Calculated properties

According to DFT-r2SCAN, the half-Heusler MnAuSn (110) surface has an E_vac − E_F of 4.52 eV.
At the DFT-r2SCAN level, BiMoO4 [P-1] shows a mean atomic volume of 13.4 Å3/atom.